{"formula": "monoclinic ZrO₂", "sg": "No. 14", "case": "substitutional N impurity at the O site next to a substitutional La impurity at the Zr site, charge +1, spin 1/2, on the O site with 3 Zr at a mean 2.09 Å, about C1 symmetry, nucleus: O with 3 Zr at 2.08 to 2.17 Å, 2.62 Å from the atom with the most spin", "xc": "r2SCAN on HSE06 geometries", "electric quadrupole interaction constant eQV_zz/h of O-17 [MHz]": 0.53, "spin density integrated over the atom's Voronoi cell [electrons]": 0.034}
{"formula": "alpha-Al2O3", "sg": "R-3c", "case": "Ca on Al's site next to interstitial H, charge +2, spin 1, about C1 symmetry, nucleus: O with 4 Al at 1.88 to 2.12 Å and 1 O at 2.14 Å, 7.11 Å from the atom with the most spin", "xc": "r2SCAN on HSE06 geometries", "electric quadrupole interaction constant eQV_zz/h of O-17 [MHz]": -7.02, "spin density integrated over the atom's Voronoi cell [electrons]": 0.418}